Simulation summary

Task: estimate the PBEsol result for the (100) face of Fe4Ni in C2/m, #12 (slab thickness = 5.7 Å).
Answer: surface formation energy 3.2 J m-2

Q: What does PBE give for the (11-20) face of YLuO3 in P-3m1, #164 (slab thickness = 7.2 Å)?
A: The surface formation energy is 1.4 J m-2.

Q: What does PBE give for the (100) face of AgCuS in Cmcm, #63 (slab thickness = 7.8 Å) (remark: doubtful: it includes the strain energy of another functional's geometry)?
A: The surface formation energy is 0.2 J m-2.

Task: estimate the PET-MAD-S 1.6+D3(BJ) (machine-learned potential) result for the (11-20) face of CsKBr2 in R-3m, #166 (slab thickness = 7.4 Å).
Answer: surface formation energy 0.3 J m-2

Q: What does r2SCAN+rVV10 give for the (001) face of ZrTiO4 in P2_1, #4 (slab thickness = 5.1 Å) (remark: doubtful: it includes the strain energy of another functional's geometry)?
A: The surface formation energy is 2.6 J m-2.

Q: What does LDA (VWN) give for the (001) face of FeB-type ZrSi (slab thickness = 10.6 Å) (remark: doubtful: it includes the strain energy of another functional's geometry)?
A: The surface formation energy is 2.6 J m-2.

Task: estimate the r2SCAN result for the (11-20) surface of Zn5S3Se2 in R3m (5.8 Å film) (remark: doubtful: it includes the strain energy of another functional's geometry).
Answer: surface formation energy 0.5 J m-2

Q: What does r2SCAN give for the (110) surface of L10 AuCu in P4/mmm (6.2 Å film) (remark: doubtful: it includes the strain energy of another functional's geometry)?
A: The surface formation energy is 1.3 J m-2.

Q: What does PBE give for the (010) face of Pb2Bi2Te5 in Cm, #8 (slab thickness = 6.3 Å) (remark: doubtful: it includes the strain energy of another functional's geometry)?
A: The surface formation energy is 0.1 J m-2.

Q: What does PBEsol give for the (100) face of MoGeSi in I4mm, #107 (slab thickness = 6.6 Å) (remark: doubtful: it includes the strain energy of another functional's geometry)?
A: The surface formation energy is 2.5 J m-2.

Q: What does PBE give for the (11-20) face of Ge3C in P3m1, #156 (slab thickness = 3.6 Å)?
A: The surface formation energy is 0.3 J m-2.

Q: What does PET-OMAD-S (machine-learned potential) give for the (11-20) surface of Ti2NP in R-3m (6.4 Å film)?
A: The surface formation energy is 1.9 J m-2.

Q: What does PBE give for the (100) face of CSi2 in Imm2, #44 (slab thickness = 4.8 Å)?
A: The surface formation energy is 1.8 J m-2.

Q: What does PBEsol give for the (110) surface of Ti2CN in P4/mmm (6.4 Å film)?
A: The surface formation energy is 1.6 J m-2.

Task: estimate the PBE result for the (0001) face of D019 WCo3 (slab thickness = 4.0 Å) (remark: doubtful: it includes the strain energy of another functional's geometry).
Answer: surface formation energy 2.9 J m-2

Q: What does MACE-MPA-0 (machine-learned potential) give for the (100) face of WPt3 in I4/mmm, #139 (slab thickness = 7.8 Å)?
A: The surface formation energy is 2.1 J m-2.